Computed values

[DFT-r2SCAN] MgCa2Li (#225): formation energy from the elements = -0.04 eV per atom
[DFT-PBE] BeB6 (#225): shear modulus of elasticity = 105 GPa, E-modulus = 269 GPa
[DFT-HSE06] Sn2Cd2LiCs3 (#12): computed direct band gap = 0.54 eV
[DFT-r2SCAN] TcLiO3 (#161): mass per unit volume = 5.17 g/cc, formation energy with respect to competing phases = 44 meV atom⁻¹, cohesive energy of the solid = 5.08 eV per atom, total density of states (TDOS) at EF = 0.32 per eV per atom